Pt₂CuAl in I4/mmm, (100) slab, slab thickness = 4.0 Å | LDA | density of states within about 0.2 eV of the Fermi level 0.405 states/eV per atom
FeCoPt2 in Cm, (010) surface, 5.4 Å film | vdW-DF-cx | density of states within about 0.2 eV of the Fermi level 1.022 states/eV per atom | spin polarisation near the Fermi level -66.26 % | largest spin moment on one atom 3.154 μB
Fe4Pd3Ni in C2/m, (010) surface, 6.8 Å film | PBEsol | density of states within about 0.2 eV of the Fermi level 0.947 states/eV per atom | largest spin moment on one atom 3.123 μB
SnBiSe₃ in P2₁/m, (010) slab, slab thickness = 6.0 Å | LDA | density of states within about 0.2 eV of the Fermi level 0.335 states/eV per atom
TiIrAu in C2/m, (100) slab, slab thickness = 8.7 Å | r²SCAN | density of states within about 0.2 eV of the Fermi level 0.906 states/eV per atom
TiWCu in P4/nmm | HSE06 | density of states within about 0.2 eV of the Fermi level 0.393 states/eV per atom
VIr₂ in I4₁/amd, (101) slab, slab thickness = 11.2 Å | PBEsol | density of states within about 0.2 eV of the Fermi level 0.955 states/eV per atom | spin polarisation near the Fermi level 3.21 % | largest spin moment on one atom 0.181 μB
RhCo in P4mm | r²SCAN | density of states within about 0.2 eV of the Fermi level 1.073 states/eV per atom | spin polarisation near the Fermi level -27.08 % | largest spin moment on one atom 2.121 μB